Calculated properties

Compound  Symmetry  Method  Result
Ti4CoCu  P4/mmm  r2SCAN  saturation magnetization 0.084 T; spin polarization P at the Fermi energy 7 %
InZnNaCl₄  P2₁/m, monoclinic  r²SCAN+rVV10  hole mass 5° off the c-axis 0.66 m_0; b-axis hole mass m_h,b 1.7 m_0; hole effective mass at 5° from the normal to the bc plane 3.1 m_0
MnK₃Cs₃Cl₈  R3̄m, rhombohedral  r²SCAN+U+rVV10  modulus of the potassium nuclear quadrupole coupling e²Qq/h 2.48 MHz; highest ν_NQR(K) 1.27 MHz; electric field gradient V_zz at Mn 0.35 ×10²¹ V/m²; electric field gradient asymmetry η at the manganese nucleus 0.00; modulus of the manganese nuclear quadrupole coupling e²Qq/h 2.76 MHz; highest ν_NQR(Mn) 0.829 MHz
Ca2Rh3GaSi4  P-4m2  r2SCAN  interband imaginary permittivity ε″ at 0.5 eV 85; interband imaginary permittivity ε″ at 0.75 eV 51; interband imaginary permittivity ε″ at 1 eV 39; interband imaginary permittivity ε″ at 1.25 eV 25; interband imaginary permittivity ε″ at 1.5 eV 18; interband imaginary permittivity ε″ at 2 eV 9.6
IrHf₃Sr₄O₁₂  P1̄, triclinic  r2SCAN  net magnetization 0.05 Bohr magnetons per atom
Cd₂Ca₃O₅  C2/m, monoclinic  r2SCAN  energy separation between the two highest valence bands 0.00 eV
CdMg₄Te₅  P3m1, trigonal  r²SCAN+rVV10  Cd 4d orbital occupancy per atom 10; occupied Cd 4d band centre relative to the VBM -8.06 eV; Te 5s orbital occupancy per atom 1.9; occupied Te 5s band centre relative to the VBM -10.38 eV; Te 5p orbital occupancy per atom 5.3; occupied Te 5p band centre relative to the VBM -1.79 eV
LaTiO₂N (LTON)  I2₁2₁2₁, orthorhombic  r2SCAN  volumetric mass density 6.29 g/cm³